First-principles data

BiBr3 (C2/m) / PBE+D3(BJ) / average nearest-neighbor distance around Bi (CN = 6) 2.887 Å